Simulation summary

| compound | case | theory | remark | result |
|---|---|---|---|---|
| polar orthorhombic (Pca21) Hf0.5Zr0.5O2 with Al on 6.25% of the cation sites and W on 3.12% of the cation sites | stress-free, one quasi-random Zr15Hf14Al2WO64 cell, uniform polarization reversal through the tetragonal structure | DFT (LDA) | not checked against measurements; the tetragonal structure is distorted | switching barrier 36.4 meV per formula unit; energy of the reversed state relative to the start, with the dopants left in place 10.6 meV per formula unit; spontaneous polarization (half the charge switched along c) 52.0 μC/cm² |
| polar orthorhombic (Pca21) Hf0.5Zr0.5O2 with Be on 3.12% of the cation sites and compensating vacancies on 1.56% of the O sites | (111) film at 0% biaxial strain, one quasi-random Zr16Hf15BeO63 cell, uniform polarization reversal through the tetragonal structure | HSE06 on r2SCAN+rVV10 geometries | not checked against measurements; the tetragonal structure is distorted | switching barrier 43.8 meV per formula unit |